[PBEsol] monoclinic InGa3P2Sb2 in Pm, no. 6: volume = 25.3 Å³ per atom